1. tetragonal LaNi2Ge2 [No. 139]: PBEsol density of states N(E) averaged over approximately EF ± 0.4 eV 0.839 states/eV per atom
2. ScAg2O4 [I41/a], +1.5% uniaxial strain along [001], other dimensions held: PBEsol (remark: doubtful: the average over energy may be far from the value at the Fermi level itself, and can even change the other way) density of states N(E) averaged over approximately EF ± 0.4 eV 0.510 states/eV per atom
3. trigonal Ba5V5O14 [No. 164]: r2SCAN density of states N(E) averaged over approximately EF ± 0.4 eV 0.265 states/eV per atom, spin polarisation in the vicinity of the Fermi level 96.73 %, highest spin magnetic moment among all atomic sites 2.013 Bohr magnetons
4. FeB2 [P6/mmm]: WC density of states N(E) averaged over approximately EF ± 0.4 eV 0.707 states/eV per atom, spin polarisation in the vicinity of the Fermi level -46.78 %, highest spin magnetic moment among all atomic sites 0.634 Bohr magnetons, E_MAE (easy axis > 0) 0.014 meV/atom, magnetocrystalline anisotropy energy density (positive for an easy axis) 0.318 MJ/m³, μ_orb of the most magnetic element 0.028 Bohr magnetons
5. orthorhombic Pd5Al3 [No. 65]: r2SCAN density of states N(E) averaged over approximately EF ± 0.4 eV 0.311 states/eV per atom
6. tetragonal CoNiGa2 [No. 99]: vdW-DF density of states N(E) averaged over approximately EF ± 0.4 eV 0.526 states/eV per atom
7. tetragonal TiRh4Zn2Ge [No. 123], ordered, space group P4/mmm, 67% unlike pairs: HSE06 density of states N(E) averaged over approximately EF ± 0.4 eV 0.259 states/eV per atom
8. Nb4CoPt3Al4 [Pm], -2.4% uniaxial strain along [010], other dimensions held: r2SCAN density of states N(E) averaged over approximately EF ± 0.4 eV 0.526 states/eV per atom, energy relative to the unstrained structure 7.185 meV/atom, σ (uniaxial, tension positive) -6.125 GPa
9. orthorhombic BaCd2 [No. 74]: PBEsol density of states N(E) averaged over approximately EF ± 0.4 eV 0.774 states/eV per atom, arithmetic mean of the Voigt and Reuss shear moduli 8.93 GPa, VRH-averaged elastic modulus E 24.57 GPa, νH 0.375, isotropic aggregate VP 2.595 km/s, polycrystalline transverse sound velocity 1.160 km/s
10. monoclinic ZrNbCu2Sn4 [No. 8], at p = 16 GPa: r2SCAN+rVV10 density of states N(E) averaged over approximately EF ± 0.4 eV 0.277 states/eV per atom
11. Co2Cu2In2BiSb [P1]: r2SCAN+rVV10 density of states N(E) averaged over approximately EF ± 0.4 eV 0.548 states/eV per atom
12. monoclinic Y5Si2O12 [No. 12], cell parameters taken from Y5Ge2O12: PBEsol density of states N(E) averaged over approximately EF ± 0.4 eV 0.572 states/eV per atom
13. tetragonal Ti2RuNi2Si5 [No. 99]: PBEsol density of states N(E) averaged over approximately EF ± 0.4 eV 0.440 states/eV per atom, total energy with respect to the P4/mmm-ordered phase -3.215 meV/atom
14. orthorhombic YNiS3 [No. 62]: PBEsol density of states N(E) averaged over approximately EF ± 0.4 eV 0.454 states/eV per atom
15. rhombohedral ZnIrBr6 [No. 148]: r2SCAN density of states N(E) averaged over approximately EF ± 0.4 eV 0.566 states/eV per atom
16. hexagonal NbVN2 [No. 187]: vdW-DF density of states N(E) averaged over approximately EF ± 0.4 eV 0.236 states/eV per atom, total energy with respect to the Imm2-ordered phase 16.98 meV/atom